Simulation summary

(101) face of alpha-cristobalite SiO2 carrying 4.9 hydroxyls per square nanometre as single silanols, Cl atom (bonded to Sn; 4.5 Å above the adsorbate-free surface's top heavy atom) of intact adsorbed SnCl4, surface concentration Γ = 0.61 nm⁻² by PBEsol ΔSCF on r²SCAN+rVV10 geometries (remark: not checked against measurements) → Cl 2p3/2 BE shift (reference: Cl attached to Sn in SnCl4 vapor) -1.55 eV
amorphous oxide with a metal composition of In:Ga:Zn = 3:2:1, In atom (neighbours O at 2.12, 2.15, 2.21 and 2.28 Å; H at 1.73 Å; nearest metal In at 3.28 Å; 1.73 Å from the defect) at interstitial H (charge -1; as H on metal; nearest metals In at 1.7 Å, Zn at 2.8 Å, In at 3.1 Å, Ga at 3.2 Å and Ga at 3.2 Å) by LAK ΔSCF on r²SCAN geometries (remark: not checked against measurements; a learned potential made the glass; usually not the lowest form at this charge; without the cell's charged background, about 0.2 eV higher per unit of positive charge) → In 3d core-level shift (CLS) from the mean In binding energy in the pristine film -0.46 eV
amorphous InGaZnO4 (cooled at 3 K/ps), O atom (neighbours Zn at 1.95 Å (which has 4 O), Ga at 1.97 Å (4 O), Zn at 2.02 Å (4 O), Zn at 2.18 Å (5 O)), defect-free, quenched sample 2, 1 eV broadening, energy scale calibrated to ZnO's measured peak by r²SCAN with half a core hole (remark: not checked against measurements; a learned potential made the glass) → X-ray absorption cross-section σ at O K-edge peak 1 of 2 1.18 Mb, O K-edge absorption cross section at the 2nd of 2 peaks 1.37 Mb
one Zn atom on free-standing pristine monolayer 1T-SnS2 by r²SCAN+rVV10 (remark: this method missed its lab check; may not be converged) → energy at the top of the pass-through barrier, relative to the atom far from the sheet 2.42 eV, transition-state energy for passing through the sheet, relative to bulk Zn 4.10 eV
monoclinic (P21/c) ZrO2 with Fe on 12.5% of the cation sites and compensating vacancies on 3.12% of the O sites, stress-free, one quasi-random Zr28Fe4O62 cell by r²SCAN+rVV10 → effective coordination number of Fe 5.3, mean bond distance of Fe to its bonded neighbours 2.020 Å, effective coordination number of Zr 6.6, mean bond distance of Zr to its bonded neighbours 2.134 Å, effective coordination number of O 3.4, mean bond distance of O to its bonded neighbours 2.120 Å
baddeleyite-type hafnium oxide, point defect Be_{Hf}, M_tot = 0 μ_B at q = 0, M_tot = 1 μ_B at q = -1, metastable state at q = -1 by hybrid DFT (HSE06) (remark: it has rearranged away from the named sites; the same atoms are lower as another defect; one charge is never the lowest (negative U); one vibration describes it poorly; from an extrapolated curve; such values missed their lab check) → S (q = 0, from the q = -1 geometry) 34
the reaction Ru(acac)2(CO)* → Ru(acac)(CO)* + acac* on Ru(0001), acac: acetylacetonate by harmonic transition-state theory on rev-vdW-DF2 (remark: this method missed its lab check on barriers) → log10 of the forward rate coefficient in s⁻¹ at 200 °C 7.8, log10 of the forward rate coefficient in s⁻¹ at 300 °C 8.7, log10 of the forward rate coefficient in s⁻¹ at 400 °C 9.3, log10 of the site-normalized backward rate constant in s⁻¹ at unit coverages, 300 °C 7.3
bare Si(100), with buckled dimers (p(2×2)), C atom (bonded to 3 H and C; one of 2 alike) of intact adsorbed SiH3(NEt2), coverage 0.85 per nm² by r²SCAN ΔSCF on r²SCAN+rVV10 geometries (remark: its lab check passed, but had no case like this; at best metastable, as a reacted form is lower) → C 1s XPS binding energy referred to the vacuum level of the surface before adsorption and calibrated to a single measured peak 290.18 eV
individual copper atom adsorbed on Mo(110) bearing a (2×1) adlayer of oxygen in threefold-coordinated hollows at half-monolayer coverage by r²SCAN+rVV10 (remark: this method missed its lab check on metal adatoms) → adsorption energy relative to the free atom (negative = bound) -3.004 eV
gas-phase dissociative ionization e⁻ + SiMe3(vinyl) → SiMe2(vinyl) + CH3⁺ + 2 e⁻ by PBE0-D3(BJ)//ωB97X-D3(BJ) (remark: not checked against measurements) → thermodynamic energy threshold E_thr at 0 K 13.68 eV
pair of neutral He and Mn atoms in vacuum, lowest-energy state found, zero impact parameter, as a function of c.m. collision energy by scalar-relativistic CCSD(T) (remark: not checked against measurements) → turning-point distance for a collision energy of 1000 eV 0.2178 Å, turning-point distance for a collision energy of 3000 eV 0.1156 Å
L10 PdZn (space group P4/mmm) by DFT (PBEsol) (remark: not checked against measurements) → ρ₀λ product along a (constant mean free path approximation) 14.6 ×10⁻¹⁶ Ω m², c-axis ρ₀λ figure of merit in the constant-mean-free-path approximation 7.13 ×10⁻¹⁶ Ω m², ρλ averaged over directions at constant λ 10.8 ×10⁻¹⁶ Ω m²